Computed values

According to DFT-PBEsol, Te substituting for P in TiNi4P2 in P42/mnm (1 in 8) has an electronic DOS in a window of about ±0.4 eV centered on the Fermi energy of 0.753 states/eV per atom.

According to vdW-DF, Mo3Ta3W2 in R-3m, rhombohedral has an electronic DOS in a window of about ±0.4 eV centered on the Fermi energy of 0.560 states/eV per atom.

At the DFT-PBEsol level, a phosphorus-on-arsenic substitution in AsCuGeS in R3m, rhombohedral (12.5% P-doped) shows an electronic DOS in a window of about ±0.4 eV centered on the Fermi energy of 0.116 states/eV per atom.

At the rev-vdW-DF2 level, Cu2S3SeV in Cm, monoclinic shows an electronic DOS in a window of about ±0.4 eV centered on the Fermi energy of 0.586 states/eV per atom and a mixing energy relative to Cu2VS4 and Cu2VSe4 in the P-42m structure of -3.325 meV per atom.

According to DFT (LDA), a gold-on-tin substitution in D019 Ni3Sn (site fraction 1/6) has an electronic DOS in a window of about ±0.4 eV centered on the Fermi energy of 1.191 states/eV per atom.

According to DFT-PBEsol, a neutral O vacancy (5-fold site) in Ba2CuZnO4 in P4/mmm (32-atom cell) has an electronic DOS in a window of about ±0.4 eV centered on the Fermi energy of 0.119 states/eV per atom.

At the optPBE-vdW level, Pd substituting for Ni in Ni3In in Pm-3m (1 in 24) shows an electronic DOS in a window of about ±0.4 eV centered on the Fermi energy of 1.127 states/eV per atom, a spin polarisation of the electronic states near the Fermi level of -25.29 %, a total magnetization of the cell of 5.126 Bohr magnetons and a largest atomic spin magnetic moment of 0.255 Bohr magnetons.

At the DFT-PBEsol level, a neutral boron interstitial in CInZr2 in R-3m, rhombohedral (simulation box of 52 atoms) shows an electronic DOS in a window of about ±0.4 eV centered on the Fermi energy of 0.349 states/eV per atom.

According to HSEsol, Rh7Sb6Yb4 in Im-3m, cubic has an electronic DOS in a window of about ±0.4 eV centered on the Fermi energy of 0.486 states/eV per atom.

According to r2SCAN+rVV10, a neutral niobium antisite on the tungsten site in NbSe8TiW2 in P-6m2, hexagonal (simulation box of 36 atoms) has an electronic DOS in a window of about ±0.4 eV centered on the Fermi energy of 0.420 states/eV per atom.

At the DFT-HSE06 level, a titanium-on-cobalt substitution in CoPt3 in Pm-3m, cubic (11.1% Ti-doped) shows an electronic DOS in a window of about ±0.4 eV centered on the Fermi energy of 0.558 states/eV per atom, a spin polarisation of the electronic states near the Fermi level of 1.74 %, a total magnetization of the cell of 26.5 Bohr magnetons and a largest atomic spin magnetic moment of 2.525 Bohr magnetons.

At the r2SCAN+rVV10 level, a boron-on-phosphorus substitution (4-fold site) in MnP3Pt7Sr2 in F222, orthorhombic (site fraction 1/6) shows an electronic DOS in a window of about ±0.4 eV centered on the Fermi energy of 0.408 states/eV per atom, a spin polarisation of the electronic states near the Fermi level of 5.94 %, a total magnetization of the cell of 9.798 Bohr magnetons and a largest atomic spin magnetic moment of 4.367 Bohr magnetons.

At the AM05 level, La2CoZnBi in P4/mmm shows an electronic DOS in a window of about ±0.4 eV centered on the Fermi energy of 0.461 states/eV per atom.

According to DFT-r2SCAN, an iron-on-copper substitution in CuIn4Ir in Fmmm, orthorhombic (site fraction 1/4) has an electronic DOS in a window of about ±0.4 eV centered on the Fermi energy of 0.492 states/eV per atom, a spin polarisation of the electronic states near the Fermi level of -3.25 %, a total magnetization of the cell of 3.09 Bohr magnetons and a largest atomic spin magnetic moment of 2.923 Bohr magnetons.

At the rev-vdW-DF2 level, a neutral antimony antisite on the palladium site (site 3 of 3) in Ca2Pd3Sb4 in I4/mmm, tetragonal (simulation box of 36 atoms) shows an electronic DOS in a window of about ±0.4 eV centered on the Fermi energy of 0.409 states/eV per atom.

According to DFT-PBEsol, a zirconium-on-titanium substitution in Rh7Ti in Fm-3m, cubic (site fraction 1/4) has an electronic DOS in a window of about ±0.4 eV centered on the Fermi energy of 0.985 states/eV per atom.

According to DFT-PBEsol, Ag5Cu3 in Cm, monoclinic has an electronic DOS in a window of about ±0.4 eV centered on the Fermi energy of 0.287 states/eV per atom.

At the r2SCAN+SOC level, Ta4V3 in P6/mmm shows an electronic DOS in a window of about ±0.4 eV centered on the Fermi energy of 0.948 states/eV per atom.

According to DFT (LDA), Al2MoW in P4mm, tetragonal has an electronic DOS in a window of about ±0.4 eV centered on the Fermi energy of 0.533 states/eV per atom.

At the r2SCAN+SOC level, AgCaCu4 in F-43m, cubic shows an electronic DOS in a window of about ±0.4 eV centered on the Fermi energy of 0.397 states/eV per atom.

According to DFT-HSE06, Ca3Cu4Ni4 in I-42m, tetragonal has an electronic DOS in a window of about ±0.4 eV centered on the Fermi energy of 0.268 states/eV per atom.

According to DFT-r2SCAN, a neutral Pd vacancy in ScHfPtPd in F-43m (32-atom cell) has an electronic DOS in a window of about ±0.4 eV centered on the Fermi energy of 0.771 states/eV per atom.

According to DFT-PBEsol, Ag3Au2Ni4 in C2/m, monoclinic has an electronic DOS in a window of about ±0.4 eV centered on the Fermi energy of 1.373 states/eV per atom, a spin polarisation of the electronic states near the Fermi level of -23.44 % and a largest atomic spin magnetic moment of 0.231 Bohr magnetons.

According to TASK, In substituting for Sn in La4SnSb2 in I-42d (1 in 4) has an electronic DOS in a window of about ±0.4 eV centered on the Fermi energy of 0.798 states/eV per atom.

At the DFT-HSE06 level, a neutral germanium antisite on the silicon site (site 3 of 7) in Ge5Si7Sn4 in Cm, monoclinic (simulation box of 32 atoms) shows an electronic DOS in a window of about ±0.4 eV centered on the Fermi energy of 0.026 states/eV per atom.

At the DFT-r2SCAN level, Ba2Ga3Ge4In in P-4m2, tetragonal shows an electronic DOS in a window of about ±0.4 eV centered on the Fermi energy of 0.299 states/eV per atom.

According to SOGGA, AgMg4SrZn2 in R-3m, rhombohedral has an electronic DOS in a window of about ±0.4 eV centered on the Fermi energy of 0.423 states/eV per atom.

At the DFT-HSE06 level, a chlorine-on-sulfur substitution in AsCoS in Pmn2_1, orthorhombic (site fraction 1/8) shows an electronic DOS in a window of about ±0.4 eV centered on the Fermi energy of 0.324 states/eV per atom.

At the MS1 level, AuBaMg in P31m, trigonal shows an electronic DOS in a window of about ±0.4 eV centered on the Fermi energy of 0.662 states/eV per atom.

At the DFT-HSE06 level, Pt4Cu3Al3 in P3m1 shows an electronic DOS in a window of about ±0.4 eV centered on the Fermi energy of 0.262 states/eV per atom.

At the AM05 level, a barium-on-yttrium substitution (15-fold site) in Mn5Si3-type Si3Y5 (site fraction 1/20) shows an electronic DOS in a window of about ±0.4 eV centered on the Fermi energy of 0.698 states/eV per atom.

At the DFT (LDA) level, W2N3 in P63/mmc shows an electronic DOS in a window of about ±0.4 eV centered on the Fermi energy of 0.412 states/eV per atom.